Calculated properties

compound  symmetry  case  method  remark  substitutional energy [eV]
triclinic Sr2Zn2P3  P-1  lead-for-phosphorus substitution (4-fold site), 1 in 12  r²SCAN  -  2.52
monoclinic In3Ga2P4As  Cm  mercury-for-gallium substitution (site 2 of 2), 1 in 6  r2SCAN+SOC  doubtful: it includes the strain energy of another functional's geometry  1.66
triclinic SrGe2O5  P-1  aluminum-for-germanium substitution (site 1 of 3), 1 in 8  r²SCAN  -  -1.83
AgHg2AlTe4  I-42m  Ga substituting for Hg, 1 in 8  PET-OMat-S (machine-learned potential)  -  -0.11
Sc8SnSb5  I-4  Bi substituting for Sb (site 1 of 2), 1 in 10  HSE  -  0.64
tetragonal TiTaSn4  I4/mcm  zirconium-for-tantalum substitution, 1 in 4  HSE  -  -0.50
tetragonal Rb2PoCl6  I4/m  tellurium-for-polonium substitution, 1 in 4  SCAN  doubtful: it includes the strain energy of another functional's geometry  0.33
orthorhombic Cs2LiBi  Cmcm  tellurium-for-bismuth substitution, 1 in 8  r2SCAN+rVV10  -  -0.90
monoclinic lanthanum tantalate  -  molybdenum-for-tantalum substitution, 1 in 4  r²SCAN  -  4.01
monoclinic HfSe3 (hafnium triselenide)  P21/m  platinum-for-selenium substitution (site 1 of 3), 1 in 24  r2SCAN+D3(BJ)  -  1.28
orthorhombic CdSnPAs  I212121  selenium-for-arsenic substitution, 1 in 8  optB88-vdW  doubtful: it includes the strain energy of another functional's geometry  -0.17
monoclinic HfSi2 (hafnium disilicide)  C2/c  zinc-for-hafnium substitution, 1 in 10  HSE  -  3.97